DFT results

At the DFT-LDA level, C12H12Br2Cl2AuN2 [P-1, No. 2] (remark: doubtful: it includes the strain energy of another functional's geometry) shows a ΔE$_f$ of -0.2 eV atom⁻¹.